Calculated properties

Formula & Functional & Shortest Ru(adsorbate)–Ru(surface) bond length [Å] & Minimum adsorbate–surface P–Ru distance [Å] & Ruthenium–phosphorus bond length in the adsorbate [Å] & r$_{max}$(F–P), adsorbate-internal bonds [Å] & Ruthenium–fluorine bond length in the adsorbate [Å] \\
\hline
Ru(PF$_{3}$)$_{2}$ adsorbed on the Ru (0001) facet & rev-vdW-DF2 & 2.40 & 2.17 & 2.21 & 1.66 & 2.37 \\